DFT results

[rev-vdW-DF2] OH-saturated 4H-SiC(0001), each outermost Si carrying one OH, ordered monolayer of the aminosilane C15H35NOSi (O-H* + R-SiMe2(NMe2) → O-SiMe2R* + HNMe2, R = 11-hydroxyundecyl), 1-molecule cell, 3.05 molecules/nm² (remark: this kind of calculation missed its lab check; on the hexagonally stacked one of this polytype's two terraces; such tilts were far too large): tail-group tilt (from surface normal) = 49 deg
[rev-vdW-DF2] clean nickel (111) surface, ordered monolayer of the thiol C10H5F17S (R-SH → RS* + ½ H2, R = 1H,1H,2H,2H-perfluorodecyl), 1-molecule cell, 2.4 molecules/nm² (remark: this kind of calculation missed its lab check; such tilts were far too large): tail-group tilt (from surface normal) = 56 deg